Computed values

Al$_{4}$Ir$_{5}$Mo in #123, (1 0 1) surface plane, 8.6 Å thick | GGA-PBEsol | work function: 4.2 eV
CuLi$_{4}$NCl$_{2}$ in #71, (1 0 0) surface plane, 9.0 Å thick | EV93 | work function: 2.8 eV
Fe in R-3m, (0001) surface, 3.9 Å film | r²SCAN | work function: 5.1 eV [experiment: Fe (Im-3m): work function = 4.65 eV (polycrystal, preferred literature value)]
Ta$_{2}$Na$_{2}$SeS$_{3}$ in #156, (11$\bar{2}$0) surface plane, 5.1 Å thick | r²SCAN | work function: 3.6 eV